With r2SCAN+rVV10, we obtain for a (211) slab of Al2SnTe (space group I-42d) a surface energy γ of 0.70 J m-2.
Calculations on Ni2GeO4 (space group Fd-3m) with r2SCAN+U yield a ΔHf of -1.59 eV per atom.
Calculations on W2Si (space group I4/mcm) (spin-orbit: if heavy) with Eliashberg theory (on r2SCAN's linear response, with PBEsol's spin-orbit correction) yield a clean-limit coherence length (r2SCAN, with any SOC correction) of 172 nm, a relative spread of the superconducting gap over the Fermi surface (r2SCAN, with any SOC correction) of 41 % and a λ⟨ω²⟩ (r2SCAN, with any SOC correction) of 270 meV².
With r²SCAN, we obtain for a (10-17) slab of MgZr3Co8 (space group R3m) a surface energy γ of 2.29 J m-2.
Calculations on Mg2HgCdSe4 (space group I-42m) with DD-r2SCANH with spin-orbit coupling yield a DD-r²SCANH direct–fundamental gap difference Eg,dir − Eg of 0.00 eV.
With HSE, we obtain for Hg2GeO4 (space group Pnma) a theoretical electronic band gap of 1.60 eV.
With r²SCAN, we obtain for a (111) slab of spinel zinc aluminum selenide (remark: may be polar) a surface energy γ of 0.93 J m-2.
With r²SCAN, we obtain for PbAu3O6 (space group R-3) a magnetization M of 0.00 μB per atom.
With r2SCAN, with a whole hole, we obtain for Rb2PO3 (space group C2/m) (element: O, hole: whole) an O K-edge energy at the first inflection point (full core hole) of 533.7 eV, a position of the lowest-energy peak in the oxygen K-edge X-ray absorption spectrum calculated with a full 1s core hole of 534.2 eV, a full-core-hole (FCH) O 1s photoabsorption cross section at the lowest-energy peak of 1.526 Mb and an energy of the strongest O K-edge peak (full core hole) of 534.2 eV.
Calculations on Ni2Zn2Ge (space group P-3m1) with GGA-PBEsol yield a ρ_calc of 8.00 g/cm³, an energy above the lowest-energy combination of other phases of 29 meV atom⁻¹ and a density of states at the Fermi level of 0.43 per eV per atom.
Calculations on Sc3Ni4Ge4 (space group Immm) with r²SCAN yield a ρ_calc of 6.68 g/cm³, an energy above the lowest-energy combination of other phases of -22 meV atom⁻¹, a cohesion energy of 4.97 eV per atom and a density of states at the Fermi level of 0.46 per eV per atom.
Calculations on chalcopyrite ZnGeSb2 with HSEsol yield a volume per atom of 27.7 Å³/atom.